DFT results

According to r²SCAN+rVV10, a B atom (bonded to 3 F, and to N of the surface) of intact adsorbed BF3 on bare AlN(10-10) (coverage 1.08 per nm²) (remark: at best metastable, as a reacted form is lower; a bond of the surface opens) has a shortest bond length B-F of 1.33 Å, a longest bond length B-F of 1.51 Å, a bond length B-N (to the surface) of 1.56 Å and a height above the adsorbate-free surface's top heavy atom of 1.4 Å.